First-principles data

| crystal | space group | case | method | remark | result |
|---|---|---|---|---|---|
| Pca2₁ ZrO2 with In on 12.5% and Ta on 12.5% of the cation sites | - | stress-free, one quasi-random Zr24In4Ta4O64 cell | HSE06 | not checked against measurements | bulk modulus (Voigt–Reuss–Hill average) 170 GPa; Hill-averaged shear modulus 97 GPa |
| gaseous TaH2 | - | name: tantalum dihydride | ωB97M-V//ωB97X-D3(BJ) | a ground state's spin is unsure; not a one-electron transition, so may not be a spectrum's first strong band | ΔE for anion relaxation from the neutral equilibrium structure -0.02 eV |
| F on O's site in amorphous In-Zn oxide (In:Zn = 5:1) | - | at an O site originally bonded to Zn at 1.87 Å, Zn at 1.91 Å, In at 2.03 Å, Fermi level at the conduction band minimum, against ½F2 and ½O2 | HISS | a learned potential made the glass; not checked against measurements; one site in one model | energy of formation for charge state +1 -1.66 eV |
| gas-phase ligand exchange between NbF5 and AlI3 to form NbF4I and AlFI2 | - | - | ωB97X-D3(BJ) | - | Δ_rS(298 K, 1 bar) 21.6 J/(mol K); ZPE contribution to the enthalpy of reaction -0.1 kJ mol⁻¹ |
| bare (001)-oriented monoclinic HfO2 surface | - | ordered monolayer of the amine C10H6F17N (R-NH2 → RNH2*, R = 1H,1H,2H,2H-perfluorodecyl), 1.9 molecules per nm², 1 per cell | r2SCAN+rVV10 on rev-vdW-DF2 geometries | this kind of calculation missed its lab check; such changes were mostly too negative | work function shift ΔΦ on coating (vacuum-level step, excluding band bending) -0.65 eV |
| anatase TiO2 supercell of 8 formula units with 1 Er and 1 Ta substituting for Ti | - | lowest arrangement found, stress-free, space group P1, the ideal anatase cell's axes a ≤ b | r2SCAN+rVV10 | not checked against measurements; from finite fields, so perhaps 2-3% low | optical dielectric constant along the a axis 5.55; electronic dielectric constant ε_∞ along b 5.41; high-frequency dielectric constant along c 5.02 |
| gaseous BS⁻ | - | singlet, anion of: boron monosulfide | ωB97X-D3(BJ) | - | E_ZPE 0.064 eV; harmonic wavenumber (ω_e) 1034 1/cm |
| reaction Co(CH2CHCH2)(CO)3(g) + 2 SiH4(g) → CoSi2(s) + CH3CHCH2(g) + 3 CO(g) + 7/2 H2(g) | - | - | RPBE//rev-vdW-DF2 | this method missed its lab check, putting depositions too far uphill | reaction energy from total electronic energies 0.32 eV; Gibbs reaction energy at 200 °C, all gases at 1 bar each -2.60 eV; Gibbs reaction energy at 300 °C, all gases at 1 bar each -3.17 eV; Gibbs reaction energy at 400 °C, all gases at 1 bar each -3.73 eV |
| reaction of HF with SiH3(GeH3) in water to give GeH3F and SiH4 | - | undissociated molecules at 1 mol/L in pure water, no explicit solvent | ωB97M-V/C-PCM//B3LYP-D4 | checked against only a few measurements | free-energy change ΔG from reactants to products at 25 °C -38.1 kJ mol⁻¹ |
| Ag5/Ti(0001) | - | lowest form found, unreacted with the surface | r2SCAN+rVV10 | this method missed its lab check; the slab's magnetism may be an artefact | −E_form per atom of the adsorbed cluster, relative to isolated adatoms (positive = stable) 0.23 eV; energy per metal atom referenced to the bulk phase of the metal -0.07 eV; average binding energy per atom of the supported cluster, free-atom reference (positive = bound) 3.24 eV; splitting energy into 3-atom + 2-atom adsorbed clusters 0.37 eV |
| bare C54-TiSi2(001) slab | - | reaction Ru(tmm)(CO)3 → Ru(tmm)(CO)2* + CO* (with further changes of bonds; Ru(tmm)(CO)3 = tricarbonyl(trimethylenemethane)ruthenium), 1.57 nm² cell, gas at 10 Pa | transition-state theory on optB88-vdW//r2SCAN+rVV10 | r2SCAN+rVV10 missed its lab check on sticking probabilities; a higher saddle may lie on the way; other bonds change too; the slab has a lower form; with estimated vibrations | base-10 logarithm of the unimolecular rate constant from the adsorbed state in s⁻¹ at 250 °C 9.3 |
| Ta2C | P-3m1 | dissolved Ag, rich limits set by the pure elements or spontaneous vacancies, ignoring other compounds | RPBE on r2SCAN geometries | the same calculation in r2SCAN missed its lab check | equilibrium activation energy Q for diffusion via Ta vacancies in the Ta-rich limit, measured from its lowest-energy site 7.45 eV; equilibrium activation energy for diffusion by the Ta vacancy mechanism, relative to its most stable site (C-rich limit) 6.46 eV |
| MoOBr2 adsorbed on Mo(321) | - | - | r2SCAN+rVV10//rev-vdW-DF2 | the same calculation in rev-vdW-DF2 missed its lab check on binding energies; a pose with a barely broken bond is lower; some starts fell apart, so it may be short-lived | harmonic ΔG_ads at 200 °C, 10 Pa -5.26 eV; harmonic ΔG_ads at 300 °C, 10 Pa -4.96 eV; harmonic ΔG_ads at 400 °C, 10 Pa -4.66 eV |
| cyclo-CH2CH2CH2CHCHCH_ads at the Rh(211) surface | - | - | optB88-vdW//rev-vdW-DF2 | the same calculation in rev-vdW-DF2 missed its lab check | formation energy with CH4(g) and H2(g) as reference states 3.38 eV |
| [Pt(SO4)(H2O)3] in aqueous solution | - | square planar, singlet, ligand bound by 1 sulfuryl O; ligand, in any protonation state: sulfate | ωB97M-V/SMD//B3LYP-D4 with 12 explicit outer waters | - | total intrinsic atomic orbital (IAO) charge on the outer waters 0.22 e |
| the reaction Ta(NH)I3* → TaI3* + NH* on N-terminated ε-TaN(10-11) | - | - | harmonic transition-state theory on rev-vdW-DF2 | this method missed its lab check on barriers; only an estimate, as no saddle converged; a reactant or product has no intact minimum | common logarithm of the rate constant of the back reaction in s⁻¹ per site, at 300 °C and unit coverages 4.2 |
| CH2C(CH)CH2 adsorbed on the Al/Ir-terminated IrAl(110) surface | - | - | RPBE//rev-vdW-DF2 | the same calculation in rev-vdW-DF2 missed its lab check | formation energy with CH4(g) and H2(g) as reference states 5.57 eV |
| β-trisilicon tetranitride | - | complex of a hydrogen interstitial defect and a titanium substitutional on silicon (H_{i}–Ti_{Si}), charge -1, Cs symmetry | r²SCAN | - | d(H–Ti) at the defect 1.733 Å; net spin magnetic moment 0 Bohr magnetons |
| Cu2O(100) with 5.6 bridging OH per nm² (a model of copper's native oxide) | - | reaction [C4H9S]* + Ru(tmm)(CO)3 → [C4H9S]Ru(tmm)(CO)2* + CO (Ru(tmm)(CO)3 = tricarbonyl(trimethylenemethane)ruthenium) at a full inhibitor layer of butanethiol (bound by BuSH + OH* → C4H9S* + H2O; 5.6 per nm²), less one molecule per cell,, 1.43 nm² cell, gas at 10 Pa | transition-state theory on HSE06-D3(BJ)//r2SCAN+rVV10 | not checked against measurements; from a constrained structure, not a true saddle; with estimated vibrations | base-10 logarithm of the unimolecular rate constant from the adsorbed state in s⁻¹ at 250 °C -30.4 |
| amorphous In-Ga oxide (In:Ga = 1:1) | - | O atom (bonded to 1 In and 2 Ga; 1.50 Å from the defect) at interstitial H (charge +1; as a hydroxyl; nearest metals Ga at 2.4 Å, Ga at 2.5 Å, In at 2.5 Å, In at 2.6 Å and Ga at 3.1 Å) | LAK on r2SCAN geometries | such values missed their lab check; a learned potential made the glass | ¹⁷O quadrupole coupling constant (C_Q) 3.03 MHz |
| AlN(0001) with 75% of the top-layer Al atoms terminated by NH2 and 25% by NH3 | - | etch step *Al + *NH2 + HF(g) → *Al-F + NH3(g) (HF turning NH2 into NH3), 1.00 nm² cell | rev-vdW-DF2//r2SCAN+rVV10 | not checked against measurements; a higher saddle may lie on the way; the polar slab has an unscreened field; the saddle covers only a later part of the step; the saddle covers only part of the step | reverse activation barrier with respect to the adsorbed final state 1.14 eV |
| elemental ruthenium | P6_3/mmc | fluorine interstitial at a coherent twin boundary (CTB) lying on (10-11) | PBEsol on r2SCAN geometries | not checked against measurements | ΔE_seg, most favourable site in the fault, negative values favouring segregation -1.333 eV |
| an isolated pair of neutral Ge and Sn atoms | - | lowest electronic state found, head-on collision, by centre-of-mass energy | scalar-relativistic r2SCAN | not checked against measurements | distance of closest approach at 1 eV 1.892 Å; distance of closest approach at 3 eV 1.795 Å; distance of closest approach at 10 eV 1.606 Å; distance of closest approach at 30 eV 1.379 Å; distance of closest approach at 100 eV 1.116 Å; distance of closest approach at 300 eV 0.890 Å |
| wurtzite AlN with Y on 50% of the cation sites | - | stress-free, one quasi-random Al24Y24N48 cell | r2SCAN+rVV10 | - | longitudinal bulk acoustic wave velocity along the c axis, open circuit 7.15 km/s |
| the reaction Al(N(CH3)2)2(Me-amd)* → Al(N(CH3)2)2* + Me-amd* on Al/Ni-terminated NiAl(110) | - | Me-amd: N,N'-dimethylacetamidinate | RPBE//rev-vdW-DF2 | the saddle is mainly another motion than the bond's breaking | E_a from the adsorbed reactant 0.53 eV; saddle-point energy with respect to the gaseous reactant 0.55 eV |
| hydrogenated amorphous carbon (a-C:H) with 36% H (modelled as C96H54) | - | one HF molecule, at one cell's bottleneck, in a ring of 26 C atoms, centred 1.44 Å from the nearest atom of the undisturbed glass, closest contact H to C 1.64 Å | r2SCAN+rVV10 | not checked against measurements; the glass is a bond-switching model | E_TS − E_gas for permeation (TS: highest point of the easiest path through the glass, gas: free-gas reference state) 0.80 eV; diffusion barrier (highest point on the lowest-barrier path through the glass, relative to the lowest-energy site) 1.26 eV; change in the permeation barrier due to zero-point motion 0.07 eV |
| the gas-phase dissociative electron attachment e⁻ + AcOH → HOCO⁻ + CH3 | - | parent molecule: acetic acid | r2SCAN-D4//ωB97X-D3(BJ) | not checked against measurements | 0 K thermochemical limit for the reaction 2.50 eV |
| 180° domain wall parallel to (10-10) in Al0.741Mg0.130Hf0.130N (wurtzite, P6_3mc) | - | the zigzag inversion boundary IDB*, one random arrangement of 216 sites | r2SCAN+rVV10 | - | average aluminum bond length within a domain 1.904 Å; average magnesium bond length within a domain 2.059 Å; average hafnium bond length within a domain 2.050 Å; average aluminum bond length at the domain wall 1.898 Å; average magnesium bond length at the domain wall 2.069 Å; average hafnium bond length at the domain wall 2.060 Å |
| reaction H2O* + O* → 2 OH* on Mo/Si-terminated tetragonal MoSi2(110) | - | - | harmonic transition-state theory on RPBE//rev-vdW-DF2 | - | common logarithm of the rate constant of the back reaction in s⁻¹ per site, at 300 °C and unit coverages 11.8 |
| gas-phase conversion of Ga(CH3)3 to Ga(CH3)2Cl via protonolysis by HCl with release of CH4 | - | - | r2SCAN-D4//ωB97X-D3(BJ) | the same calculation in ωB97M-V missed its lab check on activation energies | activation enthalpy at 298 K relative to the separated reactants on the singlet surface -5.8 kJ mol⁻¹ |
| pristine W(110) | - | reaction HfCp(NMe2)3 → Hf(C5H5)(NMe2)2* + NMe2* (HfCp(NMe2)3 = (cyclopentadienyl)tris(dimethylamido)hafnium) at a full inhibitor layer of trimethylamine (bound by NMe3 → C3H8N* + ½ H2; 3.4 per nm²), less one molecule per cell,, 1.48 nm² cell, gas at 10 Pa | transition-state theory on optB88-vdW//r2SCAN+rVV10 | not checked against measurements; from a constrained structure, not a true saddle; the inhibitors move aside, over an unknown barrier; with estimated vibrations | base-10 logarithm of the unimolecular rate constant from the adsorbed state in s⁻¹ at 250 °C -24.9 |
| bare Cu(111) surface | - | F atom (bonded to 3 Cu of the surface; one of 2 alike) of reacted XeF2 (split into Xe (with no bond to the surface) and 2 × F (on Cu)), coverage 1.14 per nm² | PBEsol ΔSCF on r2SCAN+rVV10 geometries | its lab check passed, but had no case like this; other products may be lower | fluorine 1s electron binding energy below the Fermi level after calibration against a single experimental peak 683.15 eV |